{"formula": "Mg2 O3 Sr1", "sg": "Immm", "xc": "DFT-r2SCAN", "max. polar LO freq. [cm^-1]": 679}
{"formula": "ilmenite-type TlSbO3", "sg": "R-3", "xc": "r2SCAN and r2SCAN+rVV10", "max. polar LO freq. [cm^-1]": 663}